Calculated properties

Formula & Space group & Theory & N(E$_F$) [per eV per atom] \\
\hline
Pt2 Sb1 Te1 & R3m & r2SCAN+rVV10 & 0.41 \\
As2 Ge3 Te6 & R3m & r2SCAN+rVV10 & 0.077 \\